Computed values

Crystal; System; Functional; Remark; Oxygen-17 quadrupolar coupling C_Q [MHz]; Electric-field-gradient (EFG) asymmetry η
amorphous InGaZnO4 (a-InGaZnO4); "O atom (bonded to 2 Ga and 1 Zn; 2.78 Å from the defect) at an O vacancy holding one H (charge +1; as H on metal; the missing O was bonded to 2 Ga and 1 Zn; nearest metals Ga at 1.8 Å, Zn at 2.0 Å, Ga at 2.8 Å, Zn at 3.2 Å and In at 3.3 Å)"; DFT-r2SCAN; "such values missed their lab check; a learned potential made the glass"; 5.04; 0.65